Calculations on Au2GeBi2 (space group P-1) with PBEsol yield a lowest optical phonon at the zone centre (negative if imaginary) of 23.18 cm⁻¹.
Calculations on an indium substitutional on mercury (site 2 of 2) in orthorhombic BrCuHgSe (space group Pmma, no. 51) (substitution level 1/8) with PET-OMat-S+D3(BJ) (machine-learned potential) yield a substitution energy of -0.11 eV.
Calculations on orthorhombic Au$_{8}$CuIn$_{2}$ (001) (space group Immm, no. 71) (5.9 Å thick film) with HSE06 yield a calculated band gap of 0.00 eV.
Calculations on monoclinic C$_{4}$Mo$_{2}$NbTi (010) (space group C2/m, no. 12) (4.6 Å thick film) with HSE06 yield a calculated band gap of 0.00 eV.
With HSE06, we obtain for a sulfur substitutional on oxygen (site 3 of 3) in orthorhombic KLaO$_{6}$Ti$_{2}$ (space group Amm2, no. 38) (substitution level 1/24) a calculated widest gap near the Fermi level of 3.435 eV and a calculated gap between filled and empty levels of 3.435 eV.
Calculations on Sb substituting for P (site 1 of 2) in MgP2 (space group P43212) (1 in 32) with r2SCAN yield a calculated widest gap near the Fermi level of 1.453 eV and a calculated gap between filled and empty levels of 1.453 eV.
Calculations on a nickel substitutional on copper in rhombohedral CuRh$_{3}$Y$_{2}$ (space group R-3m, no. 166) (substitution level 1/4) with PBEsol yield a density of states within about 0.4 eV of the Fermi level of 0.747 states/eV per atom.
With optB88-vdW, we obtain for trigonal BaCa$_{2}$P$_{2}$ (10-11) (space group P-3m1, no. 164) (3.6 Å thick film) an electron affinity of 2.06 eV.
Calculations on the (100) surface of orthorhombic nickel monosilicide (NiSi) (space group Pmmn, no. 59) (8.8 Å thick film) with r²SCAN+rVV10 yield a density of states within about 0.2 eV of the Fermi level of 0.376 states/eV per atom.
With vdW-DF-cx, we obtain for rhombohedral Ag$_{6}$Ga$_{8}$In (space group R-3, no. 148) (remark: doubtful) a density of states within about 0.4 eV of the Fermi level of 0.278 states/eV per atom.
Calculations on the (001) face of MnSbSe2Br (space group Pnma) (d_slab = 12.7 Å) with HISS (remark: not the ground state) yield an electron affinity of 4.14 eV.
Calculations on the (010) surface of NiCu2Sn4 (space group C2/m) (4.1 Å film) with vdW-DF2 yield a work function of 4.41 eV.
With PBEsol, we obtain for the (010) surface of VS (space group Pnma) (4.7 Å film) a surface energy of 1.25 J/m2.
With OFR2, we obtain for a phosphorus substitutional on sulfur (site 2 of 4) in orthorhombic Cd$_{3}$Mg$_{2}$S$_{4}$Se (space group Imm2, no. 44) (substitution level 1/20) a net spin moment of the cell of 1 μB and a largest spin moment on one atom of 0.253 μB.
Calculations on the neutral carbon vacancy in orthorhombic CCo$_{2}$HfSi (space group Cmcm, no. 63) (30-atom host supercell) with HSE06 yield a density of states within about 0.4 eV of the Fermi level of 0.427 states/eV per atom.
Calculations on MnGa12 (space group Im-3) with MACE-MPA-0 (machine-learned potential) yield a bulk modulus of 51 GPa.
Calculations on rhombohedral C$_{4}$Ta$_{3}$Ti (11-20) (space group R-3m, no. 166) (6.2 Å thick film) with r2SCAN yield a surface energy of 3.62 J/m2.
Calculations on tetragonal AlInZr$_{2}$ (110) (space group P4/mmm, no. 123) (8.6 Å thick film) with HISS (remark: doubtful: it includes the strain energy of another functional's geometry) yield a surface energy of 1.57 J/m2.
With mBEEF, we obtain for the neutral iron vacancy (next to 4 Co and 4 Fe) in tetragonal CoFe$_{3}$Mn (space group I4mm, no. 107) (25-atom cell, μ$_{i}$ = μ$_{i}$(pure element)) (remark: doubtful: it includes the strain energy of another functional's geometry) a defect formation energy of 2.20 eV.
With PBEsol, we obtain for tetragonal Ag$_{3}$PdSr$_{2}$Zn$_{4}$ (space group P-4m2, no. 115) a density of states within about 0.4 eV of the Fermi level of 0.474 states/eV per atom.
Calculations on monoclinic C$_{7}$Hf$_{4}$NbTa$_{2}$ (space group C2/m, no. 12) with SCAN yield a density of states within about 0.4 eV of the Fermi level of 0.243 states/eV per atom.
With HSEsol, we obtain for hexagonal As$_{3}$Ca$_{2}$Pd$_{6}$ (10-10) (space group P-62m, no. 189) (12.6 Å thick film) a density of states within about 0.2 eV of the Fermi level of 0.180 states/eV per atom.
Calculations on hexagonal Ge$_{6}$Ni$_{6}$Ti (space group P6/mmm, no. 191) with PBEsol yield an energy of formation of -0.41 eV/atom.
Calculations on an aluminum substitutional on zinc in orthorhombic Hg$_{3}$Te$_{5}$Zn$_{2}$ (space group F222, no. 22) (substitution level 1/6) with HSE06 yield a calculated widest gap near the Fermi level of 0.511 eV and a calculated gap between filled and empty levels of 0.000 eV.
With v2-sregTM, we obtain for rhombohedral Co$_{3}$Fe$_{4}$ (0001) (space group R-3m, no. 166) (17.0 Å thick film) a largest spin moment on one atom of 3.072 μB.
With rVV10, we obtain for an atomically thin sheet of monoclinic MoS$_{4}$V (space group Cm, no. 8) (2-layer slab) a density of states within about 0.2 eV of the Fermi level of 0.569 states/eV per atom.
With HSEsol, we obtain for a zinc substitutional on germanium in orthorhombic germanium monoselenide (substitution level 1/16) a calculated widest gap near the Fermi level of 1.462 eV and a calculated gap between filled and empty levels of 1.462 eV. Experiment gives undoped GeSe (orthorhombic, Pnma) a band gap of 1.1 eV (indirect).
Calculations on tetragonal AuRu$_{2}$Y$_{3}$ (110) (space group P4/mmm, no. 123) (4.8 Å thick film) with r2SCAN yield a mean distance to the nearest neighbour of 2.633 Å, a distance between the film's outermost nuclei of 2.972 Å and a shortest distance between two atoms of 2.548 Å.
Calculations on the neutral arsenic vacancy (next to 1 B and 3 Ga) in trigonal As$_{2}$BGa (space group P3m1, no. 156) (36-atom cell, μ$_{i}$ = μ$_{i}$(pure element)) with r2SCAN yield a defect formation energy of 1.60 eV.
With MACE-MPA-0 (machine-learned potential), we obtain for monoclinic CoF$_{8}$Mg$_{3}$ (space group C2/m, no. 12) a bulk modulus of 90 GPa.
With r2SCAN, we obtain for a thin (010)-oriented layer of Cd$_{2}$HgTe$_{3}$ (~14 Å thick ({110} of the parent cubic lattice)) an ionization energy of 5.21 eV.
Calculations on tetragonal LaRu$_{2}$Sb$_{2}$ (101) (space group I4/mmm, no. 139) (12.3 Å thick film) with N12 (remark: doubtful: it includes the strain energy of another functional's geometry) yield a surface energy of 1.38 J/m2.